Calculations on the removal of one surface atom as H2O(g) on rearranged form of fluorinated α-Al2O3(1-102), with terminal F and bridging F, after adsorbing 4.9 HF per nm² (1.22 nm² slab cell) with HSE06//r2SCAN+rVV10 (remark: not checked against measurements; a rebuilt layer, which a real surface needn't reach; an upper bound) yield a ΔE<sub>rem</sub> (minimum over sites found, any ligands supplied by the surface) of 1.83 eV.